First-principles data

compound	symmetry	system	method	remark	specific surface energy [J m⁻²]
LiNbO3-type ZnPbO₃(011̄2) surface	-	-	r2SCAN+rVV10	may be polar	1.47
Fe₄ScSi₂(130) surface	Pnnm	-	r2SCAN meta-GGA	-	2.15
Tl₂CN₂(011̄) surface	P1̄	-	r2SCAN+rVV10	-	0.19
Ga₆Co₅(112) surface	Immm	-	r2SCAN meta-GGA	-	1.63
Cu₂Mg₅Ba(100) surface	Immm	-	r2SCAN meta-GGA	-	0.75
InBi₇Ag₈K₈Cl₄₀(130) surface	P1̄	-	r2SCAN meta-GGA	perhaps lowered by a distortion	0.12
SrB₄S₇(011) surface	Pmn2₁	-	r2SCAN meta-GGA	may be polar	0.54
GaMgAgSe₃(311̄) surface	Cm	-	r2SCAN+rVV10	-	0.54
CuPd₃Ca₂(101̄7) surface	R3̄m	-	r2SCAN+rVV10	-	1.41
CaS2O7	P21/c	(12-1) surface	r2SCAN meta-GGA	-	0.28
AlFe₅Si₄(112) surface	P4/mmm	without spin polarization	DFT (PBEsol)	-	2.63
Mo₂WO₆(110) surface	P4₂/mnm	-	r2SCAN meta-GGA	-	1.14